Computed values

* Hf2TaS5Te (space group P1), N substituting for S (site 2 of 5), 1 in 20: PET-OMat-S (machine-learned potential) (remark: doubtful: it includes the strain energy of another functional's geometry) substitution energy E$_{sub}$ 0.3 eV
* InSb$_{2}$O$_{4}$Br (space group P4/mmm), Cl$_{Br}$ defect, sublattice concentration 1/4: LDA (remark: doubtful: it includes the strain energy of another functional's geometry) substitution energy E$_{sub}$ -0.2 eV
* ST12 germanium, Nb$_{Ge}$ defect (site 2 of 2), sublattice concentration 1/24: HSE06 (remark: doubtful: it includes the strain energy of another functional's geometry) substitution energy E$_{sub}$ 2.8 eV
* CaZnIn (space group Pnma), Cd substituting for In, 1 in 8: PBEsol substitution energy E$_{sub}$ 0.3 eV
* L12 Pd$_{3}$Sn (space group Pm-3m), Cr$_{Sn}$ defect, sublattice concentration 1/8: r2SCAN+rVV10 substitution energy E$_{sub}$ 1.8 eV
* A15 Nb$_{3}$Rh, Ti$_{Nb}$ defect, sublattice concentration 1/24: PET-MAD-S 1.6 (machine-learned potential) substitution energy E$_{sub}$ -0.2 eV
* ZrPt$_{6}$Sn (space group P4/mmm), Sb$_{Sn}$ defect, sublattice concentration 1/4: r²SCAN substitution energy E$_{sub}$ 1.1 eV
* MgCd$_{2}$HgS$_{4}$ (space group I-42m), As$_{S}$ defect, sublattice concentration 1/16: PET-OMat-S (machine-learned potential) substitution energy E$_{sub}$ 2.0 eV
* Sc$_{4}$PtPd$_{2}$Zn (space group R-3m), Ta$_{Sc}$ defect (14-fold site), sublattice concentration 1/16: MACE-MPA-0 (machine-learned potential) substitution energy E$_{sub}$ 1.8 eV
* InAl$_{7}$As$_{7}$Sb (space group Cm), Sn$_{As}$ defect (site 1 of 7), sublattice concentration 1/21: PBEsol substitution energy E$_{sub}$ 2.1 eV
* PdNi$_{2}$Si$_{4}$ (space group R-3m), Ga$_{Si}$ defect (9-fold site), sublattice concentration 1/16: HSE06 substitution energy E$_{sub}$ -0.2 eV
* CaNb$_{2}$Ru$_{3}$ (space group P4/mmm), Zr$_{Nb}$ defect, sublattice concentration 1/8: OFR2 (remark: doubtful: it includes the strain energy of another functional's geometry) substitution energy E$_{sub}$ -0.7 eV
* Nb$_{3}$Co$_{8}$Pt (space group P3m1), Hf$_{Nb}$ defect (next to 12 Co, 1 Nb and 3 Pt), sublattice concentration 1/9: r²SCAN (remark: not the ground state; doubtful) substitution energy E$_{sub}$ -0.8 eV
* NaLiH$_{2}$S$_{2}$ (space group C2), As$_{S}$ defect, sublattice concentration 1/8: r2SCAN+rVV10 substitution energy E$_{sub}$ 2.9 eV
* orthorhombic mercuric oxide, Bi$_{Hg}$ defect, sublattice concentration 1/16: r2SCAN+D3(BJ) (remark: doubtful) substitution energy E$_{sub}$ -0.5 eV
* CsTaP2O8 (space group C2/m), chlorine-for-oxygen substitution (ClO) (site 2 of 3), 1 out of 24: r²SCAN substitution energy E$_{sub}$ 3.5 eV